First-principles data

## Mo-decorated (10-13)[1-210] symmetric tilt grain boundary in hcp Ru, GB solute coverage = 1.5 atoms nm⁻²
DFT-r2SCAN results
remark: this method missed its lab check
E_seg at the most stable site (reference: most stable site in bulk Ru, negative = bound): -0.27 eV